[hybrid DFT (HSE06)] rhombohedral Hf3ZrN3 (space group R3m, No. 160), As substitutional on N (As_N) (site 3 of 3), substituted fraction x = 1/12: density of states within about 0.4 eV of the Fermi level = 0.331 states/eV per atom
[hybrid DFT (HSE06)] hexagonal MgRh6SiAs3 (space group P-6m2, No. 187): density of states within about 0.4 eV of the Fermi level = 0.322 states/eV per atom
[DFT (r2SCAN)] trigonal Nb3Mn8In (space group P3m1, No. 156), W substitutional on Nb (W_Nb) (next to 1 In, 12 Mn and 3 Nb), substituted fraction x = 1/9 (remark: doubtful): density of states within about 0.4 eV of the Fermi level = 0.931 states/eV per atom, spin polarisation near the Fermi level = 17.92 %, net spin moment of the cell = 24.39 μB, largest spin moment on one atom = 2.337 μB
[DFT (r2SCAN)] tetragonal Mg3Si2 (space group P4/mbm, No. 127): density of states within about 0.4 eV of the Fermi level = 0.259 states/eV per atom
[DFT (r2SCAN)] tetragonal SrYCr2O8 (space group I-4m2, No. 119), Co substitutional on Cr (Co_Cr) (site 2 of 2), substituted fraction x = 1/6: density of states within about 0.4 eV of the Fermi level = 0.346 states/eV per atom, spin polarisation near the Fermi level = 47.50 %, net spin moment of the cell = 5.957 μB, largest spin moment on one atom = 3.069 μB
[SOGGA] tetragonal MgLaZnIn2 (space group I-4m2, No. 119), neutral In vacancy defect (v_In), 25 atoms/cell: density of states within about 0.4 eV of the Fermi level = 0.497 states/eV per atom
[BEEF-vdW] Mn3In2Al (space group P2/m): density of states within about 0.4 eV of the Fermi level = 0.743 states/eV per atom, spin polarisation near the Fermi level = -33.26 %, largest spin moment on one atom = 3.210 μB
[GAM] V3Zn3Al (space group P63/m): density of states within about 0.4 eV of the Fermi level = 0.713 states/eV per atom
[hybrid DFT (HSE06)] CaZn4Si3 (space group P4/mmm): density of states within about 0.4 eV of the Fermi level = 0.146 states/eV per atom
[optB88-vdW] tetragonal PdNiGe (space group P4/nmm, No. 129): density of states within about 0.4 eV of the Fermi level = 0.230 states/eV per atom
[r²SCAN+rVV10] MgRh2Al (space group P4/mmm): density of states within about 0.4 eV of the Fermi level = 0.292 states/eV per atom
[GAM] orthorhombic Nb2Ru2CN (space group Imma, No. 74): density of states within about 0.4 eV of the Fermi level = 0.692 states/eV per atom
[DFT-PBEsol] CaScB4 (space group P6/mmm), Zr substituting for Sc, 1 in 4: density of states within about 0.4 eV of the Fermi level = 0.259 states/eV per atom
[BEEF-vdW] rhombohedral Y3O (space group R-3c, No. 167): density of states within about 0.4 eV of the Fermi level = 1.087 states/eV per atom
[optB86b-vdW] tetragonal Ba2IrO4 (space group I4/mmm, No. 139): density of states within about 0.4 eV of the Fermi level = 0.489 states/eV per atom
[hybrid DFT (HSE06)] monoclinic Tl2WCl4Br2 (space group C2/m, No. 12) (remark: doubtful: the cells may be in different spin or electronic states, so their differences needn't come from the stated change): density of states within about 0.4 eV of the Fermi level = 0.572 states/eV per atom
[DFT-PBEsol] tetragonal ordered Sc2Ga2.5Al0.5 (space group P4/m, No. 83): density of states within about 0.4 eV of the Fermi level = 0.485 states/eV per atom
[GAM] tetragonal Hf4ZrN4 (space group I4/m, No. 87), neutral antisite Hf on the Zr sublattice (Hf_Zr), 36 atoms/cell: density of states within about 0.4 eV of the Fermi level = 0.382 states/eV per atom
[DFT (r2SCAN)] monoclinic Sc3HfO (space group Cm, No. 8): density of states within about 0.4 eV of the Fermi level = 0.969 states/eV per atom, shear modulus (Hill average) = 51.76 GPa, Young's modulus (Hill average) = 130.9 GPa, Poisson's ratio (Hill average) = 0.265, longitudinal speed of sound in a polycrystal = 5.285 km/s, transverse speed of sound in a polycrystal = 2.991 km/s
[DFT-PBEsol] perovskite YTiO3 (space group Pnma), Mg substituting for Y, 1 in 8 (remark: doubtful: the moment doesn't fit the electron count, so bands are partly filled on this k-mesh): density of states within about 0.4 eV of the Fermi level = 0.423 states/eV per atom, spin polarisation near the Fermi level = 58.41 %, net spin moment of the cell = 6.865 μB, largest spin moment on one atom = 0.612 μB
[DFT (r2SCAN)] hexagonal Y5Ge3 (space group P63/mcm, No. 193), Pt substitutional on Ge (Pt_Ge), substituted fraction x = 1/12: density of states within about 0.4 eV of the Fermi level = 0.594 states/eV per atom
[r²SCAN+D3(BJ)+SOC] Hf3MoC2Si2 (space group P3m1), neutral C vacancy (next to 6 Hf), 32-atom cell: density of states within about 0.4 eV of the Fermi level = 0.351 states/eV per atom
[MS1] hexagonal YScCSe (space group P63mc, No. 186): density of states within about 0.4 eV of the Fermi level = 0.052 states/eV per atom
[HSE03+SOC] orthorhombic TiNbW4N6 (space group Pmm2, No. 25), C substitutional on N (C_N) (site 1 of 4), substituted fraction x = 1/12: density of states within about 0.4 eV of the Fermi level = 0.326 states/eV per atom